First-principles data

Calculations on tungstic oxide (P-421m) (external pressure of 8 GPa) with r²SCAN yield a relative enthalpy ΔH vs. the P4/ncc polymorph of 33.00 meV/atom.